Calculated properties

## O diffusion in the Rh bulk
rev-vdW-DF2 results
remark: the same calculation in r2SCAN missed its lab check
ΔE_sub of O relative to the most stable O state there: 0.27 eV
E(O_i) − E(most stable O state there): 0.00 eV